Calculated properties

an isolated pair of neutral S and Ba atoms, lowest electronic state found, head-on collision, by centre-of-mass energy
functional: scalar-relativistic LDA
remark: not checked against measurements
classical turning point at 1 eV: 1.844 Å
classical turning point at 3 eV: 1.781 Å
classical turning point at 10 eV: 1.630 Å
classical turning point at 30 eV: 1.413 Å
classical turning point at 100 eV: 1.128 Å
classical turning point at 300 eV: 0.840 Å

isolated neutral H–K atom pair, lowest state found, impact parameter b = 0, vs. E_cm
functional: scalar-relativistic ωB97M-V
remark: not checked against measurements
classical turning point at 1 eV: 1.402 Å
classical turning point at 3 eV: 1.245 Å
classical turning point at 10 eV: 0.955 Å
classical turning point at 30 eV: 0.674 Å
classical turning point at 100 eV: 0.4423 Å
classical turning point at 300 eV: 0.2658 Å

isolated neutral K–Te atom pair, lowest state found, impact parameter b = 0, vs. E_cm
functional: scalar-relativistic MP2
remark: not checked against measurements
classical turning point at 1000 eV: 0.604 Å
classical turning point at 3000 eV: 0.4093 Å

an isolated pair of neutral Ta and Os atoms, lowest electronic state found, head-on collision, by centre-of-mass energy
functional: scalar-relativistic ωB97M-V
remark: not checked against measurements; lacks spin-orbit coupling, which matters here
classical turning point at 1 eV: 1.696 Å
classical turning point at 3 eV: 1.653 Å
classical turning point at 10 eV: 1.550 Å
classical turning point at 30 eV: 1.400 Å
classical turning point at 100 eV: 1.189 Å

an isolated pair of neutral Li and Ni atoms, lowest electronic state found, head-on collision, by centre-of-mass energy
functional: scalar-relativistic Hartree-Fock
remark: not checked against measurements
classical turning point at 3000 eV: 0.1533 Å

an isolated pair of neutral Xe and Cs atoms, lowest electronic state found, head-on collision, by centre-of-mass energy
functional: scalar-relativistic PBE0
remark: not checked against measurements
classical turning point at 1 eV: 2.953 Å
classical turning point at 3 eV: 2.589 Å
classical turning point at 10 eV: 2.178 Å
classical turning point at 30 eV: 1.800 Å
classical turning point at 100 eV: 1.384 Å
classical turning point at 300 eV: 1.049 Å

isolated neutral H–C atom pair, lowest state found, impact parameter b = 0, vs. E_cm
functional: scalar-relativistic CCSD(T)
remark: not checked against measurements
classical turning point at 1000 eV: 0.0628 Å

isolated neutral Br–Ir atom pair, lowest state found, impact parameter b = 0, vs. E_cm
functional: scalar-relativistic Hartree-Fock
remark: not checked against measurements; lacks spin-orbit coupling, which matters here
classical turning point at 1 eV: 1.946 Å
classical turning point at 3 eV: 1.842 Å
classical turning point at 10 eV: 1.651 Å
classical turning point at 30 eV: 1.431 Å
classical turning point at 100 eV: 1.170 Å

isolated neutral Y–Nb atom pair, lowest state found, impact parameter b = 0, vs. E_cm
functional: scalar-relativistic Hartree-Fock
remark: not checked against measurements
classical turning point at 3 eV: 2.021 Å
classical turning point at 10 eV: 1.707 Å
classical turning point at 30 eV: 1.448 Å
classical turning point at 100 eV: 1.164 Å
classical turning point at 300 eV: 0.913 Å
classical turning point at 1000 eV: 0.653 Å

an isolated pair of neutral O and I atoms, lowest electronic state found, head-on collision, by centre-of-mass energy
functional: scalar-relativistic PBE0
remark: not checked against measurements
classical turning point at 1 eV: 1.502 Å
classical turning point at 3 eV: 1.442 Å
classical turning point at 10 eV: 1.318 Å
classical turning point at 30 eV: 1.154 Å
classical turning point at 100 eV: 0.931 Å
classical turning point at 300 eV: 0.694 Å

isolated neutral Ge–Hf atom pair, lowest state found, impact parameter b = 0, vs. E_cm
functional: scalar-relativistic PBE0
remark: not checked against measurements; lacks spin-orbit coupling, which matters here
classical turning point at 1 eV: 1.881 Å
classical turning point at 3 eV: 1.796 Å
classical turning point at 10 eV: 1.618 Å
classical turning point at 30 eV: 1.391 Å
classical turning point at 100 eV: 1.123 Å

isolated neutral Ca–Cr atom pair, lowest state found, impact parameter b = 0, vs. E_cm
functional: scalar-relativistic PBE0
remark: not checked against measurements
classical turning point at 1 eV: 2.231 Å
classical turning point at 3 eV: 1.849 Å
classical turning point at 10 eV: 1.464 Å
classical turning point at 30 eV: 1.198 Å
classical turning point at 100 eV: 0.921 Å
classical turning point at 300 eV: 0.697 Å

isolated neutral Zr–Bi atom pair, lowest state found, impact parameter b = 0, vs. E_cm
functional: scalar-relativistic MP2
remark: not checked against measurements; lacks spin-orbit coupling, which matters here
classical turning point at 30 eV: 1.583 Å
classical turning point at 100 eV: 1.274 Å

isolated neutral B–Re atom pair, lowest state found, impact parameter b = 0, vs. E_cm
functional: scalar-relativistic LDA
remark: not checked against measurements
classical turning point at 1000 eV: 0.4161 Å
classical turning point at 3000 eV: 0.2721 Å

isolated neutral Zn–Rh atom pair, lowest state found, impact parameter b = 0, vs. E_cm
functional: scalar-relativistic ωB97M-V
remark: not checked against measurements
classical turning point at 1000 eV: 0.613 Å
classical turning point at 3000 eV: 0.4418 Å

isolated neutral H–Ca atom pair, lowest state found, impact parameter b = 0, vs. E_cm
functional: scalar-relativistic PBE0
remark: not checked against measurements
classical turning point at 1 eV: 1.313 Å
classical turning point at 3 eV: 1.182 Å
classical turning point at 10 eV: 0.933 Å
classical turning point at 30 eV: 0.673 Å
classical turning point at 100 eV: 0.4436 Å
classical turning point at 300 eV: 0.2721 Å